{"formula": "SrCdSn", "sg": "No. 186", "xc": "DFT (PBEsol)", "compression modulus [GPa]": 43}
{"formula": "Ag2Al2Se3S", "sg": "C2", "xc": "PET-OMAD-S (machine-learned potential)", "compression modulus [GPa]": 44}
{"formula": "VNb₅N₃", "sg": "No. 8", "xc": "PET-OMat-S (machine-learned potential)", "compression modulus [GPa]": 237}
{"formula": "Cs2SeI4", "sg": "I4/mmm", "xc": "PET-MAD-S 1.6 (machine-learned potential)", "compression modulus [GPa]": 8}
{"formula": "Ba2Zn3Ag", "sg": "R-3m", "xc": "SevenNet-l3i5 (machine-learned potential)", "compression modulus [GPa]": 33}
{"formula": "CsLiHgSe₂", "sg": "No. 119", "xc": "PET-OMat-S+D3(BJ) (machine-learned potential)", "compression modulus [GPa]": 24}
{"formula": "HgCuSTe", "sg": "No. 160", "xc": "MACE-MPA-0 (machine-learned potential)", "compression modulus [GPa]": 43}
{"formula": "Sr2Zn3", "sg": "Immm", "xc": "DFT (PBEsol)", "compression modulus [GPa]": 32}
{"formula": "In₄Bi₃SbS₄", "sg": "No. 1", "xc": "PET-OMat-S+D3(BJ) (machine-learned potential)", "compression modulus [GPa]": 19}
{"formula": "KAl₂NbO₆", "sg": "No. 146", "xc": "MACE-MPA-0 (machine-learned potential)", "compression modulus [GPa]": 118}
{"formula": "BaBiPO6", "sg": "P312", "xc": "MACE-MPA-0 (machine-learned potential)", "compression modulus [GPa]": 83}
{"formula": "B₁₂SiC", "sg": "No. 160", "xc": "DFT (PBEsol)", "compression modulus [GPa]": 210}
{"formula": "CaPtF", "sg": "No. 166", "xc": "PET-MAD-S 1.6 (machine-learned potential)", "compression modulus [GPa]": 94}
{"formula": "In3Al3P5As", "sg": "P3m1", "xc": "PET-OMAD-S (machine-learned potential)", "compression modulus [GPa]": 71}
{"formula": "ordered MoOBr₃.₅Cl₀.₅", "sg": "No. 1", "xc": "rVV10", "compression modulus [GPa]": 20}
{"formula": "InGaSTe₂", "sg": "No. 9", "xc": "DFT (PBEsol)", "compression modulus [GPa]": 22}